optB86b-vdW on r2SCAN geometries predicts that dissolved Rh in TiAl3 (I4/mmm) (rich limits set by the pure elements or spontaneous vacancies, ignoring other compounds) (remark: the same calculation in r2SCAN missed its lab check; this route is in doubt) has a Ti-rich equilibrium activation enthalpy of diffusion via V_Al, with its most stable site as the zero of energy of 2.67 eV and an equilibrium Ea for Al-vacancy-assisted diffusion from the ground-state site, Al-rich of 4.71 eV.